DFT results

Compound, Symmetry, System, Method, Volume [Å³ per atom]
Al2Ti6N, P-3m1, -, r²SCAN, 15.1
Sr3OS2, P-3m1, -, TM, 23.6
BiScCsH, P3m1, -, PET-MAD-S 1.6 (machine-learned potential), 34.4
Cd3MgS2Se2, R3m, -2% biaxial strain in the (0001) plane, r2SCAN+SOC, 20.5